Computed values

Compound	System	Theory	Remark	Log10 of the net rate per site in s⁻¹, ignoring competing reactions (150 °C)	Log10 of the net rate per site in s⁻¹, ignoring competing reactions (250 °C)	Log10 of the net rate per site in s⁻¹, ignoring competing reactions (350 °C)	Log10 of the net rate per site in s⁻¹, ignoring competing reactions (450 °C)
a-SiO2 slab with 4.1 surface OH per nm²	reaction O-H* + MoOCl4 → O-MoOCl3* + HCl, 1.45 nm² supercell, gas pressure 10 Pa	transition-state theory on optB88-vdW//r2SCAN+rVV10	r2SCAN+rVV10 missed its lab check on sticking probabilities; one patch of a glass that a learned potential made; the slab has a lower form	3.7	3.1	2.5	2.0
Mo (110), bare	reaction imidazole → N2C3H3* + H* (by N-H scission), 1.12 nm² supercell, gas pressure 10 Pa	transition-state theory on r2SCAN+rVV10	this method missed its lab check on sticking probabilities; with estimated vibrations	3.5	4.4	4.4	4.4